{"compound": "Li2HgS2", "space_group": "I4/mmm", "method": "DFT-HSE06", "E_f [eV atom⁻¹]": -0.8}
{"compound": "FeRhSi2", "space_group": "P4/mmm, No. 123", "method": "r2SCAN+SOC", "electronic density of states near the Fermi level (within about 0.2 eV) [states/eV per atom]": 0.383, "largest on-site spin moment [μB]": 1.319, "largest magnitude of the atomic orbital moment μ_L [μB]": 0.015}
{"compound": "LiRuF6", "space_group": "P312, No. 149", "system": "(11-20) plane strained biaxially by +3%", "method": "vdW-DF-C09", "computed energy gap [eV]": 0.8}
{"compound": "LiZn2InSe4", "space_group": "I-42m, No. 121", "method": "DFT-HSE06", "minimum optical phonon frequency ω_min at the Γ point (imaginary modes negative) [cm⁻¹]": 69.73}
{"compound": "Li2TlAsI6", "space_group": "R-3, No. 148", "method": "GW (G0W0 from PBE)", "computed lowest direct bandgap [eV]": 2.962}
{"compound": "CdZn4Se2Te3", "space_group": "R3m", "system": "+2% uniaxial strain along [1-100], other dimensions held", "method": "HISS+SOC", "computed energy gap [eV]": 1.1}
{"compound": "W8Pd", "space_group": "I4/mmm, No. 139", "method": "DFT-PBEsol", "bulk modulus K [GPa]": 301}
{"compound": "PbSnSeS", "space_group": "C2/m, No. 12", "method": "DFT-PBEsol", "Debye temperature derived from elastic moduli [K]": 239.1}
{"compound": "CaCu2SiTe4", "space_group": "I-42m", "method": "DFT (LDA)", "m_h* (harmonic average over directions) [m_e]": 0.440}
{"compound": "Zr3Pd", "space_group": "Pm-3n, No. 223", "method": "PET-OMat-S (machine-learned potential)", "average volume per atom [Å³/atom]": 21}
{"compound": "LaIr3Zn2", "space_group": "P6/mmm, No. 191", "method": "DFT-HSE06", "computed energy gap [eV]": 0.0}
{"compound": "Mg3Pt2Cu", "space_group": "Cmmm", "method": "DFT-PBEsol", "average volume per atom [Å³/atom]": 15}